Calculated properties

formula, space group, theory, result
Nb2Ru6B, "Fm-3m, no. 225", anisotropic Eliashberg theory in r2SCAN, r2SCAN superconducting critical temperature from the anisotropic Eliashberg equations with any spin–orbit coupling (SOC) correction applied 1.2 K
LiGdS2, R-3m, DFT-HSE06, calculated bandgap energy 2.8 eV
Cu11Mn13O32, "R3, no. 146", r2SCAN+U, net magnetic moment μ 0.5 Bohr magnetons per atom
SmCu4P2, P42/mnm, "phonons alone in r2SCAN, at 300 K", "electron MFP at 300 K (r²SCAN, incl. SOC correction if any) 10.3 nm; intrinsic (phonon-limited) resistivity ρ at 300 K 19.99 μΩ·cm"
calcium scandate (CaSc2O4), "Pnma, no. 62", r2SCAN+rVV10, "m*_DOS,e 1.11 m₀; m*_DOS,h 2.73 m₀; minimum energy separation to the next conduction band for states near the CBM 0.21 eV; electron effective mass in the lightest direction 0.64 m₀; electron effective mass in the heaviest direction 1.94 m₀; energy separation between the CBM and the opposite-spin conduction band edge 0.00 eV"
CuTi2O2(PO4)2, "P21/c, no. 14", r2SCAN+U, "calculated smallest direct band-gap energy E_g,dir 1.47 eV"
SrNi5As3, "Cmcm, no. 63", DFT-r2SCAN, D_calc 7.51 g/cm3; decomposition energy (negative if stable) -63 meV per atom; cohesive energy (E_coh) 4.28 eV per atom; density of states at the Fermi level 0.51 per eV per atom
cubic cadmium peroxide, -, Boltzmann equation in r2SCAN, r2SCAN BTE coherent share of κ_lat at 300 K 3.00 %; r2SCAN Boltzmann-transport lattice thermal conductivity anisotropy (highest/lowest direction) at 300 K 1.00; minimum principal component of κ_ph(300 K) from the BTE at the r²SCAN level 9.78 W/(m·K); r2SCAN BTE mode-averaged phonon linewidth normalized by frequency at 300 K 1.90 %; isotropic average of the lattice thermal conductivity at 300 K at the r2SCAN level 9.8 W/(m·K)